{"formula": "tetragonal Ca4InSnGe4", "sg": "P4/m", "xc": "SevenNet-l3i5 (machine-learned potential)", "heat of formation [eV/atom]": -0.6}
{"formula": "monoclinic LaY3Sn4", "sg": "Cm", "xc": "PBEsol", "heat of formation [eV/atom]": -0.8}